{"compound": "K2WBr3Cl3", "space_group": "Fmm2", "method": "DFT (PBE)", "remark": "doubtful: the cell and its end members may not have kept one structure", "energy of mixing ΔE_mix (reference states: K₂WCl₆ and K₂WBr₆, both in space group Fm3̄m) [meV per atom]": 2.539}